First-principles data

Formula	Space group	Case	Method	Result	observed
trigonal ordered GaSe0.875S0.125	P3m1	biaxial ε∥ = -3.6%, (0001) plane	HSE06@PBE	computed smallest direct gap 2.496 eV	-
trigonal CuGaO2	P3m1	under 6 GPa pressure	r2SCAN+D4	computed band gap 0.0 eV	CuGaO2 (phase not stated) at ambient pressure: optical gap 3.6 eV (direct absorption edge, at F and L points)